DFT results

AuBa₃N (space group #11)
functional: r2SCAN+rVV10
volume: 36 Å³ per atom

NaTi<sub>5</sub>Se<sub>8</sub> (space group C2/m, no. 12)
functional: r2SCAN meta-GGA
resistivity times mean free path along worst axis: 215 ×10⁻¹⁶ Ω m²
spin polarisation of current: -16 %

La<sub>3</sub>Ag<sub>2</sub>Au (space group P4/mmm, no. 123)
functional: r2SCAN meta-GGA
mean Bader basin volume (La): 24.2 Å³
mean Bader basin volume (Ag): 30.3 Å³
mean Bader basin volume (Au): 31.5 Å³

FeNiPt<sub>3</sub> (space group C2/c, no. 15)
functional: r2SCAN meta-GGA
site moments (Fe): 3.41 μB
site moments (Ni): 0.95 μB

Ba2Pt2Sn (space group C2/c)
functional: r2SCAN meta-GGA
resistivity times mean free path along worst axis: 34.2 ×10⁻¹⁶ Ω m²

C7H8MnO7 (space group P3221)
functional: r2SCAN+rVV10
shear modulus: 10.6 GPa
Young's modulus: 28.7 GPa
Poisson ratio: 0.35
density: 1.71 g/cm³
hydrostatic bulk modulus: 30.7 GPa
universal anisotropy index: 1.0

Sr<sub>3</sub>LaFe<sub>2</sub>O<sub>8</sub> (space group Amm2, no. 38)
functional: HSE06 hybrid DFT
sizes of the largest moments within atomic spheres (Fe): 3.86 μB
sizes of the largest moments within atomic spheres (O): 0.17 μB

VFeNiRu (space group Pmmm, no. 47)
functional: r2SCAN meta-GGA
permittivity at 633 nm (ε1): 4.7
permittivity at 633 nm (ε2): 48

FrUI<sub>6</sub> (space group C2, no. 5)
functional: r2SCAN+U
electrons per atom (filled shells, U 6d): 2.7
electrons per atom (filled shells, U 5f): 2.8
band centre from the valence band top (filled shells, U 5f): -1.08 eV
electrons per atom (filled shells, I 5p): 5.2
band centre from the valence band top (filled shells, I 5p): -1.33 eV

Ni3Au2Zn4 (space group C2/m)
functional: r2SCAN meta-GGA
elastic constant (C46): -0.5 GPa

Sc3TaN4 (space group Cmmm)
functional: r2SCAN meta-GGA
elastic constant (C44): 182 GPa
elastic constant (C55): 201 GPa
elastic constant (C66): 182 GPa

Na<sub>2</sub>Cu(SO<sub>4</sub>)<sub>2</sub>·6H<sub>2</sub>O (space group P2<sub>1</sub>/c, no. 14)
functional: r2SCAN+U
field gradient Vzz (Na): 0.96 ×10²¹ V/m²
field gradient's asymmetry (Na): 0.96
quadrupole coupling size (Na): 2.42 MHz
highest NQR line (Na): 1.39 MHz
field gradient Vzz (Cu): -20.9 ×10²¹ V/m²
field gradient's asymmetry (Cu): 0.25

K<sub>2</sub>SnO<sub>3</sub> (space group Pnma, no. 62)
functional: r2SCAN+SOC
valence spin splitting: 0.00 meV
valence spin splitting coefficient α: 0.00 eV Å
conduction spin splitting: 0.00 meV
conduction spin splitting coefficient α: 0.00 eV Å

Zr<sub>3</sub>Ru<sub>4</sub>Sn (space group R-3m, no. 166)
functional: r2SCAN meta-GGA
elastic constant (C11): 332 GPa
elastic constant (C12): 132 GPa
elastic constant (C13): 137 GPa
elastic constant (C33): 318 GPa
elastic constant (C44): 113 GPa
elastic constant (C14): 13.9 GPa

Mg<sub>2</sub>CrPt<sub>9</sub> (space group P4/mmm, no. 123)
functional: r2SCAN meta-GGA
field gradient Vzz (Mg): -0.03 ×10²¹ V/m²
field gradient Vzz (Cr): 1.32 ×10²¹ V/m²
field gradient's asymmetry (Cr): 0.70
quadrupole coupling size (Cr): 4.80 MHz
highest NQR line (Cr): 2.59 MHz

FePd<sub>12</sub>Sn<sub>3</sub> (space group P4/mmm, no. 123)
functional: r2SCAN meta-GGA
nearest neighbours (Fe–Pd): 2.72 Å
nearest neighbours (Pd–Pd): 2.72 Å
nearest neighbours (Pd–Sn): 2.81 Å